| crystal | theory | result |
|---|---|---|
| trigonal CaMg2As2(0001) covered by rhombohedral KBrO3(11-20) | r2SCAN+rVV10 with HSE06 band edges | ΔE_v (KBrO3 relative to CaMg2As2) -3.82 eV; ΔE_c (KBrO3 relative to CaMg2As2) -0.880 eV |
| R-3m Sr2NBr(10-14) on P-3m1 ZrS2(0001) | r2SCAN+rVV10 with HSE06 band edges | ΔE_v (Sr2NBr relative to ZrS2) 0.847 eV; ΔE_c (Sr2NBr relative to ZrS2) 2.05 eV |
| tetragonal CuInSe2(110) covered by orthorhombic RbO(001) | r2SCAN+rVV10 with HSE06 band edges | ΔE_v (RbO relative to CuInSe2) 0.292 eV; ΔE_c (RbO relative to CuInSe2) 3.05 eV |
| cubic CuI(110) covered by orthorhombic Ba2ZnAs2(110) | r2SCAN+rVV10 with HSE06 band edges | ΔE_v (Ba2ZnAs2 relative to CuI) 1.62 eV; ΔE_c (Ba2ZnAs2 relative to CuI) 0.180 eV |